First-principles data

compound, space group, system, functional, remark, result
H-terminated Si(100)-(2×1) (one H per dimer atom), -, "band of the rock of CH2 bonded to C and N (mixed with the rock of CH3 bonded to C; one mode per cell) at the reacting site after the step Si-H* + Hf(NEtMe)4 → Si-NEtMe* + HfH(NEtMe)3, 1.2 nm² cell", PBEsol, the product may have lower forms, band position (harmonic approximation) 761 1/cm
β-Si3N4(0001) surface terminated with 6.0 NH2 and 6.0 NH per nm², -, "band of the antisymmetric deformation of CH3 bonded to O (6 modes per cell) at the reacting site after the step N-H* + Hf(OMe)4 → N-Hf(OMe)3* + MeOH, 1.5 nm² cell", rev-vdW-DF2, such values missed their lab check in r2SCAN+rVV10; the product may have lower forms, intensity-weighted ⟨ν̃_harm⟩ 1439 1/cm
4H-carborundum, -, "Cl atom occupying a C lattice site next to a Si-on-C antisite defect (Cl_C–Si_C), 4H polytype, charge +1, Cs symmetry, local vibrational mode: the 3rd highest of 3, mainly a stretch of Si-Si, in a phonon gap", r²SCAN, "its lab check passed, but had no case like this; the structure may be metastable in r2SCAN", harmonic wavenumber ν̃ 644 1/cm
m-hafnium(IV) oxide, -, "C atom occupying an O lattice site next to a Lu atom occupying a Hf lattice site (C_O–Lu_Hf), charge +3, at a 3-fold site of O, C1 symmetry, local vibrational mode: the 3rd highest of 3, mostly of atoms other than the defect's C", PBEsol at r2SCAN's lattice, "its lab check passed, but had no case like this; the structure may be metastable in r2SCAN; may lie within the host's longitudinal optical band", harmonic wavenumber ν̃ 821 1/cm
α-quartz silicon(IV) oxide, P3221, "As atom occupying a Si lattice site next to a F atom occupying an O lattice site (As_Si–F_O), charge 0, C1 symmetry, local vibrational mode: the only one, mainly a stretch of Si-F, in a phonon gap", PBEsol at r2SCAN's lattice, "its lab check passed, but had no case like this", harmonic wavenumber ν̃ 928 1/cm
surface-hydroxylated α-Al2O3(0001) with bridge-bonded OH at an areal density of 15.3 nm⁻², -, "band of the bend of OH bonded to two Al (the highest in wavenumber of 3 such; 5 modes per cell) at the reacting site before the step O-H* + MoF6 → O-MoF5* + HF, 1.4 nm² cell", rev-vdW-DF2, such values missed their lab check in r2SCAN+rVV10, intensity-weighted ⟨ν̃_harm⟩ 929 1/cm
monoclinic zirconium(IV) oxide, -, "Al atom occupying a Zr lattice site next to a H interstitial defect (Al_Zr–H_i), charge -2, C1 symmetry, local vibrational mode: the 3rd highest of 3", PBEsol at r2SCAN's lattice, -, "ω_harm (72-site cell, 1 k-point) 935 1/cm"
gaseous RhBr2⁻, -, "triplet, anion of: rhodium dibromide", ωB97X-D3(BJ), -, harmonic vibrational frequency of mode 1 of 4 (ascending order) 55 1/cm; harmonic vibrational frequency of mode 2 of 4 (ascending order) 55 1/cm; harmonic vibrational frequency of mode 3 of 4 (ascending order) 174 1/cm; harmonic vibrational frequency of mode 4 of 4 (ascending order) 265 1/cm
wurtzite gallium mononitride, P63mc, "Mg atom occupying a Ga lattice site next to a Sc atom occupying a Ga lattice site (Mg_Ga–Sc_Ga), charge -1, Cs symmetry, local vibrational mode: the 3rd highest of 3, in a phonon gap", RPBE at r2SCAN's lattice, "its lab check passed, but had no case like this", harmonic wavenumber ν̃ 361 1/cm
gaseous TeHCl, -, name: chlorohydridotellurium, ωB97X-D3(BJ), -, harmonic vibrational frequency of mode 1 of 3 (ascending order) 397 1/cm; harmonic vibrational frequency of mode 2 of 3 (ascending order) 688 1/cm; harmonic vibrational frequency of mode 3 of 3 (ascending order) 2199 1/cm
2H-tungsten(IV) selenide, -, "P atom occupying a Se lattice site next to a H interstitial defect (P_Se–H_i), 2H polytype, at the measured lattice, charge 0, C3v symmetry, local vibrational mode: the 2nd highest of 4, a bend or wag of H across its bond to P, 2-fold degenerate", PBEsol, -, harmonic wavenumber ν̃ 586 1/cm
diamond-cubic Ge, Fd-3m, "N on Ge's site next to interstitial H, at the measured lattice, charge 0, C3v symmetry, local vibrational mode: the highest of 4, mainly a stretch of N-H", RPBE, "rough, as the stretch pulls hard on its neighbours", "ω_harm (64-site cell, 1 k-point) 2643 1/cm"
gaseous AsO2⁺, -, "singlet, cation of: arsenic dioxide", ωB97X-D3(BJ), -, harmonic vibrational frequency of mode 1 of 3 (ascending order) 644 1/cm; harmonic vibrational frequency of mode 2 of 3 (ascending order) 712 1/cm; harmonic vibrational frequency of mode 3 of 3 (ascending order) 1009 1/cm